Calculated properties

bulk ZnO (P63mc) in which titanium occupies 2.78% of the zinc positions (impurity density 1.2×10²¹ cm⁻³), neutral dopants in a periodic supercell, undoped r2SCAN lattice parameters, without SOC by TASK on r2SCAN geometries (remark: not checked against measurements; dopant states pin the Fermi level, so the carrier count is an estimate) => mean energy of the third-lowest minority-spin Ti d level in the conduction band (above the valence band edge) 5.10 eV, bottom of the third-lowest minority-spin Ti d level in the conduction band (above the valence band edge) 4.76 eV, top of the third-lowest minority-spin Ti d level in the conduction band (above the valence band edge) 5.52 eV, filling of the third-lowest minority-spin Ti d level in the conduction band 0.0 %, share on Ti of the third-lowest minority-spin Ti d level in the conduction band 58 %